DFT results

Within LDA, PbS2 (space group I4/mcm, no. 140) is found to have an E_form of -0.5 eV per atom.
Within PET-MAD-S 1.6 (machine-learned potential), CaCd2ZnSe4 (space group R3m) (at 2 GPa) (remark: without LO-TO splitting) is found to have a highest phonon wavenumber at q = 0 (without LO–TO splitting) of 271 cm^-1.
Within r²SCAN+rVV10, GeMoY (space group P4/nmm, no. 129) is found to have a magnetic moment per atom of 0.1 μ_B/atom.
CGeSi10 (space group Cm, no. 8) was studied in r²SCAN, where its E_form equals 0.1 eV per atom.